Simulation summary

* TiNb, (110)-oriented slab, about 14 Å thick, with tantalum in place of the outermost niobium: r2SCAN E$_{vac}$ − E$_{F}$ 4.67 eV
* Fe3Pt2Pd, (101) film, about 10 Å thick ({301} on the underlying tetragonal axes), with Mn for the outermost Pt: r2SCAN E$_{vac}$ − E$_{F}$ 4.22 eV